Computed values

the reactant complex of the gas-phase ligand exchange Ni(EtCp)2 + AlCl3 → Ni(EtCp)Cl + Al(EtCp)Cl2, triplet
functional: PW6B95-D3(BJ)//ωB97X-D3(BJ)
remark: not checked against measurements
enthalpy minus the summed enthalpies of the isolated reactants, all at 298 K: -89.9 kJ mol⁻¹

intermediate of the gas-phase reaction MoH2Cp2 + Si(OCH3)(OSiH3)3 → MoH(OSi(OSiH3)3)Cp2 + CH4, singlet, whose only reacting bonds are the old Mo-H and the new C-H; second reactant: a molecular model of a methoxy group; surface modeled: silica
functional: r²SCAN-D4//ωB97X-D3(BJ)
remark: not checked against measurements
enthalpy minus the summed enthalpies of the isolated reactants, all at 298 K: 73.8 kJ mol⁻¹

encounter complex in the gas-phase protolytic reaction of IrF6 with CH3SH yielding Ir(CH3S)F5 and HF, on the quartet potential energy surface
functional: r²SCAN-D4//ωB97X-D3(BJ)
remark: not checked against measurements; strong spin-orbit coupling is left out
enthalpy minus the summed enthalpies of the isolated reactants, all at 298 K: -39.0 kJ mol⁻¹

product complex formed when PtF6 is protonolyzed by HN(CH3)2 in the gas phase to Pt(N(CH3)2)F5 and HF, spin multiplicity 3
functional: PBE0-D3(BJ)//ωB97X-D3(BJ)
remark: not checked against measurements; strong spin-orbit coupling is left out
enthalpy minus the summed enthalpies of the isolated reactants, all at 298 K: -322.6 kJ mol⁻¹